When LiMgCrF6 (P-31c, No. 163) is calculated with r2SCAN+U, the Nv at room temperature is 2.7e+21 per cm³, the energy separation to the next valence band of the same spin is 0.00 eV and the splitting between the highest spin-up and highest spin-down valence states is 2.03 eV.